1. SrIrZn₂ [R3m], yttrium atom occupying a strontium lattice site (YSr), 1 in 8: r2SCAN mean density of states in a window of roughly ±0.4 eV centred on EF 0.437 states/eV per atom
2. AgSeO₃, sheet: r2SCAN mean density of states in a window of roughly ±0.4 eV centred on EF 0.441 states/eV per atom
3. Hf6Zr2N [Fm-3m]: r²SCAN+SOC mean density of states in a window of roughly ±0.4 eV centred on EF 0.996 states/eV per atom
4. Sc₈As₃Se₄ [C2/m], gallium atom occupying an arsenic lattice site (GaAs) (site 2 of 2), 1 in 6: HSEsol mean density of states in a window of roughly ±0.4 eV centred on EF 0.356 states/eV per atom
5. Ti₂Ni₃Cu [P3̄m1], neutral copper vacancy (VCu), 36-atom cell: PBEsol mean density of states in a window of roughly ±0.4 eV centred on EF 0.883 states/eV per atom
6. Ti5In3 [Cmmm]: LDA mean density of states in a window of roughly ±0.4 eV centred on EF 1.254 states/eV per atom
7. W₃GeSi₅ [Fmm2], arsenic atom occupying a silicon lattice site (AsSi) (next to 1 Ge, 4 Si and 5 W), 1 in 15: HSE12s mean density of states in a window of roughly ±0.4 eV centred on EF 0.126 states/eV per atom
8. Sc₂Hf₂Co₃ [R3̄m]: r2SCAN mean density of states in a window of roughly ±0.4 eV centred on EF 0.469 states/eV per atom
9. SrGa₂Al₆ [P4/mmm], nickel atom occupying an aluminum lattice site (NiAl) (site 2 of 3), 1 in 24: r2SCAN (remark: doubtful) mean density of states in a window of roughly ±0.4 eV centred on EF 0.379 states/eV per atom
10. AlB3N3As [Pm], neutral N vacancy (site 1 of 3), 32-atom cell: HSE06 mean density of states in a window of roughly ±0.4 eV centred on EF 0.098 states/eV per atom
11. B2 ScRu [Pm-3m], Mn substituting for Sc, 1 in 16: PBEsol mean density of states in a window of roughly ±0.4 eV centred on EF 0.894 states/eV per atom, spin polarisation near the Fermi level 2.72 %, total magnetic moment per cell 2.631 μB, largest on-site spin moment 2.633 μB
12. ordered Hf₀.₅Zr₀.₅Ge [R3̄m], neutral zirconium vacancy (VZr), 28-atom cell: rev-vdW-DF2 mean density of states in a window of roughly ±0.4 eV centred on EF 0.365 states/eV per atom
13. Cu₃AsS₄ [P4̄3m], scandium atom occupying an arsenic lattice site (ScAs), 1 in 4: PBEsol mean density of states in a window of roughly ±0.4 eV centred on EF 0.468 states/eV per atom
14. Sc5Ga3 [C2/m], Ge substituting for Ga (site 2 of 2), 1 in 12: HSE06 (remark: doubtful) mean density of states in a window of roughly ±0.4 eV centred on EF 0.514 states/eV per atom
15. Nb₂MoN₃ [P6̄m2], fluorine atom occupying a nitrogen lattice site (FN) (site 2 of 3), 1 in 24: PBEsol mean density of states in a window of roughly ±0.4 eV centred on EF 0.456 states/eV per atom
16. Ca₂MgCu₄Si₃ [C222]: HSE06 mean density of states in a window of roughly ±0.4 eV centred on EF 0.320 states/eV per atom